Calculated properties

MnO (No. 119) by GGA-PBE -> crystallographic density D_x 4.629 g cm⁻³, mean NN distance 2.024 Å, a-axis lattice constant 3.386 Å, lattice parameter c 4.440 Å, average nearest-neighbor distance at the 4-coordinate Mn site 2.024 Å [measured: MnO (Fm-3m): density 5.39 g/cm³ (single crystal, 298 K)]
ordered K0.8Na0.2Cl (No. 71), at 4 gigapascals by GGA-PBE -> crystallographic density D_x 2.280 g cm⁻³, mean NN distance 2.913 Å, minimum distance from Na to any other atom 2.781 Å
ordered Ga0.75Al0.25N (No. 12) by GGA-PBE -> crystallographic density D_x 6.434 g cm⁻³, mean NN distance 2.090 Å, a-axis lattice constant 9.908 Å, length of lattice vector b 2.986 Å, lattice parameter c 5.177 Å, cell angle beta (conventional cell) 99.99 °
YSbTeSe (No. 160) by GGA-PBEsol -> crystallographic density D_x 6.110 g cm⁻³, mean NN distance 2.917 Å, a-axis lattice constant 4.502 Å, lattice parameter c 19.38 Å, average nearest-neighbor distance at the 3-coordinate Sb site 2.779 Å